Within rev-vdW-DF2//r²SCAN+rVV10, MoCl5 adsorbed on a full inhibitor layer of trichloro(propyl)silane (bound by Si(nPr)Cl3 → SiC3H7Cl2* + Cl*; 1.7 per nm²) on bare TiN(100) slab (lateral cell area: 1.78 nm²) (remark: not checked against measurements) is found to have a molecular E$_{ads}$, negative for exothermic adsorption of -2.69 eV. (cyclopentadienyl)tris(dimethylamido)hafnium adsorbed on a full inhibitor layer of octylphosphonic acid (bound by OctPO3H2 → PC8H18O3* + ½ H2; 5.7 per nm²), less one molecule per cell, on bare Ru(0001) slab (lateral cell area: 1.57 nm²) was studied in rev-vdW-DF2//r²SCAN+rVV10 (remark: not checked against measurements; the reference layer relaxed to a lower form), where its molecular E$_{ads}$, negative for exothermic adsorption equals -0.66 eV. Tris(methylcyclopentadienyl)yttrium adsorbed on a full inhibitor layer of butanethiol (bound by BuSH + OH* → C4H9S* + H2O; 3.3 per nm²) on non-crystalline HfO$_2$ with 6.7 surface OH groups per square nanometer (lateral cell area: 1.19 nm²) was studied in r²SCAN+rVV10 (remark: not checked against measurements; crowded by its periodic images; one patch of a glass that a learned potential made), where its molecular E$_{ads}$, negative for exothermic adsorption equals -0.92 eV. Mo(CO)6 adsorbed on a full inhibitor layer of trimethoxy(phenyl)silane (bound by SiPh(OMe)3 → SiC9H13O3* + ½ H2; 1.3 per nm²) on bare W(110) slab (lateral cell area: 1.48 nm²) was studied in rev-vdW-DF2//r²SCAN+rVV10 (remark: not checked against measurements), where its molecular E$_{ads}$, negative for exothermic adsorption equals -0.62 eV. H2O adsorbed on a full inhibitor layer of octylphosphonic acid (bound by OctPO3H2 + OH* → PC8H18O3* + H2O; 4.1 per nm²) on non-crystalline SiO$_2$ with 4.1 surface OH groups per square nanometer (lateral cell area: 1.45 nm²) was studied in HSE06-D3(BJ)//r²SCAN+rVV10 (remark: r2SCAN+rVV10 missed its lab check on layers' densities and losses; one patch of a glass that a learned potential made; the reference surface relaxed to a lower form; the slab has a lower form), where its molecular E$_{ads}$, negative for exothermic adsorption equals -0.85 eV. Tricarbonyl(trimethylenemethane)ruthenium adsorbed on a full inhibitor layer of aniline (bound by aniline → aniline*; 0.9 per nm²) on fluorine-functionalized amorphous Al$_2$O$_3$ at a coverage of 7.2 F/nm² (lateral cell area: 1.11 nm²) was studied in ωB97M-V//r²SCAN+rVV10 (remark: not checked against measurements; one patch of a glass that a learned potential made; the slab has a lower form), where its molecular E$_{ads}$, negative for exothermic adsorption equals -0.74 eV. Within RPBE//r²SCAN+rVV10, H2O adsorbed on a full inhibitor layer of butyl(dimethylamino)dimethylsilane (bound by SiMe2(nBu)(NMe2) → SiC8H20N* + ½ H2; 1.3 per nm²) on bare Cu(111) slab (lateral cell area: 1.48 nm²) (remark: r2SCAN+rVV10 missed its lab check on layers' densities and losses) is found to have a molecular E$_{ads}$, negative for exothermic adsorption of -0.07 eV. Within optB88-vdW//r²SCAN+rVV10, (cyclopentadienyl)tris(dimethylamido)hafnium adsorbed on a full inhibitor layer of octylphosphonic acid (bound by OctPO3H2 + NH2* → PC8H18O3* + NH3; 4.3 per nm²) on amorphous Si3N4 with 4.3 NH2 and 4.3 NH per nm² (1.16 nm² cell) (remark: not checked against measurements; one patch of a glass that a learned potential made; the slab has a lower form) is found to have a molecular E$_{ads}$, negative for exothermic adsorption of -0.89 eV.